DFT results

tetragonal Au<sub>2</sub>PdFe (P4/mmm) was studied in DFT (r2SCAN), where its shortest Fe–Au distance equals 2.73 Å and its shortest Pd–Au distance equals 2.84 Å.
tetragonal Rh<sub>4</sub>La<sub>2</sub>CaSb<sub>3</sub> (P-4m2) was studied in DFT (r2SCAN), where its shortest Rh–Sb distance equals 2.55 Å, its shortest Ca–Rh distance equals 2.76 Å and its shortest La–Sb distance equals 3.37 Å.
Within DFT (r2SCAN), Zr7Bi4 (C2/m) is found to have a shortest Zr–Bi distance of 2.92 Å.
C20H18Cr (P21/c) was studied in r2SCAN+rVV10, where its shortest C–H distance equals 1.08 Å, its d<sub>NN</sub>(C–C) equals 1.39 Å and its shortest Cr–C distance equals 2.22 Å.
Within DFT (r2SCAN), Hf4MnRu3 (P4/mmm) is found to have a shortest Hf–Mn distance of 2.74 Å and a shortest Hf–Ru distance of 2.77 Å.
Within DFT (r2SCAN), rhombohedral IrLi<sub>6</sub>CsO<sub>6</sub> (R-3m) is found to have a shortest Li–O distance of 1.93 Å, a shortest Ir–O distance of 2.01 Å and a shortest Cs–Li distance of 3.00 Å.
KNaIrBr6 (P312) was studied in r2SCAN+rVV10, where its shortest Ir–Br distance equals 2.48 Å, its shortest Na–Br distance equals 2.90 Å and its shortest K–Br distance equals 3.19 Å.
triclinic SnMn<sub>2</sub>TlO<sub>6</sub> (P1) was studied in r2SCAN+U, where its shortest Mn–O distance equals 1.95 Å, its shortest Sn–O distance equals 2.01 Å and its shortest Tl–O distance equals 2.17 Å.
trigonal Sr<sub>6</sub>N<sub>3</sub>ClF<sub>2</sub> (P-3m1) was studied in DFT (r2SCAN), where its shortest Sr–N distance equals 2.58 Å, its shortest Sr–F distance equals 2.76 Å and its shortest Sr–Cl distance equals 3.11 Å.
cubic NaBrO3 (P213) was studied in DFT (r2SCAN), where its shortest Br–O distance equals 1.66 Å and its shortest Na–O distance equals 2.40 Å.
tetragonal Rh<sub>4</sub>ScLa<sub>2</sub>Ge<sub>3</sub> (P-4m2) was studied in DFT (r2SCAN), where its shortest Rh–Ge distance equals 2.48 Å, its shortest Sc–Rh distance equals 2.64 Å and its shortest La–Rh distance equals 3.20 Å.
orthorhombic Ag<sub>2</sub>RhCa<sub>3</sub> (Cmmm) was studied in DFT (r2SCAN), where its shortest Ca–Rh distance equals 2.99 Å and its shortest Ca–Ag distance equals 3.05 Å.
Within r2SCAN+rVV10, monoclinic PdCdCsBr<sub>6</sub> (C2) is found to have a shortest Pd–Br distance of 2.48 Å, a shortest Cd–Br distance of 2.69 Å and a shortest Cs–Br distance of 3.53 Å.
Within DFT (r2SCAN), monoclinic Al<sub>3</sub>Ga<sub>2</sub>La (C2/m) is found to have a d<sub>NN</sub>(Ga–Ga) of 2.43 Å, a shortest Ga–Al distance of 2.57 Å and a shortest La–Ga distance of 3.14 Å.
Within DFT (r2SCAN), hexagonal ZnCaOSe (P6<sub>3</sub>mc) is found to have a shortest Zn–O distance of 1.90 Å, a shortest Ca–O distance of 2.31 Å and a shortest Zn–Se distance of 2.45 Å.
cubic PuCrRa<sub>2</sub>O<sub>6</sub> (Fm-3m) was studied in r2SCAN+U, where its shortest Cr–O distance equals 2.04 Å, its shortest Pu–O distance equals 2.15 Å and its shortest Ra–O distance equals 2.97 Å.